formula & system & functional & remark & workfunction [eV] \\
\hline
CrCo$_{3}$ & (0001)-cut slab, thickness ~8 Å, Ni replacing the outermost Co atoms & PBEsol & doubtful & 5.24 \\